Calculated properties

Within DFT-PBEsol, a (100) slab of Al3PAs2 (space group I-4m2) (9.9 Å film) is found to have a γ_surf of 0.87 J/m^2.